Calculated properties

diffusion of the Si vacancy along the coincidence interface of Si-terminated CoSi2(111) with Si-terminated 3C-SiC(111), 9:13 coincidence cell, rotation angle 13.9°, SiC strained by 1.5% and 1.5%
functional: r2SCAN
remark: this method missed its lab check; an idealized interface
migration barrier in the easiest direction minus the bulk's, plus the segregation energy: -1.06 eV

diffusion of the pair of substitutional Sn and a vacancy on Si sites along the (114)[1-10] symmetric tilt grain boundary in C11b MoSi2
functional: PBEsol
remark: not checked against measurements; may be too low, as the bulk's cell is small
migration barrier in the easiest direction minus the bulk's, plus the segregation energy: -1.51 eV